* Ti2Rh9Cu (space group #123): r²SCAN nearest neighbours (Rh–Cu) 2.67 Å, nearest neighbours (Rh–Rh) 2.67 Å, nearest neighbours (Ti–Rh) 2.68 Å
* alpha-LaS2 (space group P21/c): r²SCAN electron mass (at 2° from the normal to the ab plane) 0.38 m_e, electron mass (along b) 0.40 m_e, electron mass (at 2° from a) 0.64 m_e
* Cu3MoO5(SO4) (space group Pnma): r2SCAN+U nearest neighbours (S–O) 1.47 Å, nearest neighbours (Mo–O) 1.74 Å, nearest neighbours (Cu–O) 1.91 Å
* MnFePt6 (space group #123): r²SCAN site moments (Mn) 4.10 μB, site moments (Fe) 3.57 μB